Within isotropic Eliashberg theory in r2SCAN, Sc3Zr4Tc16Al (space group P3m1) (spin-orbit: if heavy) is found to have a superconducting temperature by isotropic Eliashberg theory in r2SCAN, with any correction for spin-orbit coupling of 14.5 K.

Within isotropic Eliashberg theory in r2SCAN, LiC₅ (space group Cmmm, #65) (spin-orbit: if heavy) is found to have a superconducting temperature by isotropic Eliashberg theory in r2SCAN, with any correction for spin-orbit coupling of 0.9 K.

Within isotropic Eliashberg theory in r2SCAN, La₂ZnO₂ (space group I4/mmm, #139) is found to have a superconducting temperature by isotropic Eliashberg theory in r2SCAN, with any correction for spin-orbit coupling of 3.8 K.

Y₂Sc₂Zr₂BeB₁₁ (space group P6̄m2, #187) (spin-orbit: if heavy) was studied in isotropic Eliashberg theory in r2SCAN, where its superconducting temperature by isotropic Eliashberg theory in r2SCAN, with any correction for spin-orbit coupling equals 0.7 K.

Within isotropic Eliashberg theory in r2SCAN, titanium trialuminide (space group I4/mmm, #139) is found to have a superconducting temperature by isotropic Eliashberg theory in r2SCAN, with any correction for spin-orbit coupling of 0.0 K.

Within isotropic Eliashberg theory in r2SCAN, Ti₅CN₄ (space group I4/m, #87) (spin-orbit: if heavy) is found to have a superconducting temperature by isotropic Eliashberg theory in r2SCAN, with any correction for spin-orbit coupling of 6.3 K.

Within isotropic Eliashberg theory in r2SCAN, lanthanum disilicide (space group P6/mmm, #191) (spin-orbit: if heavy) is found to have a superconducting temperature by isotropic Eliashberg theory in r2SCAN, with any correction for spin-orbit coupling of 12.7 K.

Y₂Tc₃Rh (space group P6₃/mmc, #194) (spin-orbit: if heavy) was studied in isotropic Eliashberg theory in r2SCAN, where its superconducting temperature by isotropic Eliashberg theory in r2SCAN, with any correction for spin-orbit coupling equals 1.0 K.

Within Eliashberg theory (on r2SCAN's linear response, with PBEsol's spin-orbit correction), HfNb₃C₃N (space group P4/mmm, #123) (spin-orbit: if heavy) is found to have a superconducting temperature by isotropic Eliashberg theory in r2SCAN, with any correction for spin-orbit coupling of 20.7 K, a superconducting temperature by anisotropic Eliashberg theory in r2SCAN, with any correction for spin-orbit coupling of 22.3 K, an electron-phonon coupling λ of 1.21, a logarithmic mean energy of the phonons that couple of 22.9 meV, a Sommerfeld coefficient γ in r2SCAN, with any correction for spin-orbit coupling of 15.65 mJ/(mol K²) and a London penetration depth without defects in r2SCAN, with any correction for spin-orbit coupling of 45 nm.

Within isotropic Eliashberg theory in r2SCAN, Cs₇Ag₄ (space group C2/m, #12) (spin-orbit: if heavy) (remark: relaxed again to a volume 9% larger than its try's) is found to have a superconducting temperature by isotropic Eliashberg theory in r2SCAN, with any correction for spin-orbit coupling of 0.0 K.

LiAl₇ (space group P4/mmm, #123) was studied in isotropic Eliashberg theory in r2SCAN, where its superconducting temperature by isotropic Eliashberg theory in r2SCAN, with any correction for spin-orbit coupling equals 0.7 K.

Ti₂GaN (space group P6₃/mmc, #194) (spin-orbit: if heavy) was studied in isotropic Eliashberg theory in r2SCAN, where its superconducting temperature by isotropic Eliashberg theory in r2SCAN, with any correction for spin-orbit coupling equals 0.0 K.